First-principles data

HSE06 ΔSCF on r²SCAN geometries run on rutile tin dioxide, Ga_Sn, charge -1, atom: Sn with 6 O at 2.05 to 2.09 Å, 3.1 Å from the defect (remark: such values missed their lab check, which had only other elements) finished: Sn 3d core-level shift relative to the perfect crystal = -0.45 eV
HSE06 ΔSCF on r²SCAN geometries run on m-hafnium oxide, Al_Hf–Sn_Hf complex, charge -3, atom: Sn with 7 O at 2.17 to 2.71 Å, part of the defect (remark: such values missed their lab check, which had only other elements) finished: ΔEB(Sn 3d) relative to Sn_Hf (q = 0) = -2.41 eV
HSE06 ΔSCF on r²SCAN geometries run on InGaZnO4 (P2/m), Sn on Ga's site next to Zn on Ga's site, Ga and Zn ordered in rows, charge 0, atom: Sn with 5 O at 1.96 to 2.07 Å, part of the defect (remark: such values missed their lab check, which had only other elements) finished: ΔEB(Sn 3d) relative to Sn_Ga (q = +1) = -0.57 eV
HSE06 ΔSCF on r²SCAN geometries run on α-quartz silica (P3_221), P_Si–Sn_Si complex, charge +1, atom: Sn with 4 O at 1.90 to 1.98 Å, part of the defect (remark: such values missed their lab check, which had only other elements) finished: ΔEB(Sn 3d) relative to Sn_Si (q = 0) = 1.26 eV